compound; symmetry; system; theory; remark; result
Cs3RbTe2; P-4m2; Sb substituting for Te, 1 in 8; HSE06; doubtful; calculated largest spacing between adjacent energy levels near the Fermi level 1.004 eV
AlB2-type chromium diboride; P6/mmm; -; TM; -; net spin moment 0.46 μB per atom
BaNiSe2O8; R-3; bromine-on-oxygen substitution (3-fold site), 1 out of 32; GAM; -; "net spin magnetization integrated over the cell 8.999 μB; largest on-site spin moment 1.592 μB"
ordered TlOCl0.5Br0.5; Pmm2; selenium-on-bromine substitution, 1 out of 4; TASK; -; "net spin magnetization integrated over the cell 1.002 μB; largest on-site spin moment 0.646 μB"